Simulation summary

1. AlPO4 (space group Cmcm), As substituting for P, 1 in 8: r²SCAN+D3(BJ)-ATM ΔE_sub 4.18 eV
2. antiperovskite OSnSr3, F at the O position, 1 in 7: SevenNet-l3i5 (machine-learned potential) ΔE_sub 0.01 eV